Computed values

## MgGeN₂ in R3m, -0.75% (0001) biaxial strain
PBEsol results
remark: doubtful
shortest distance from Ge to its first shell of neighbours: 1.757 Å
longest distance from Ge to its first shell of neighbours: 1.757 Å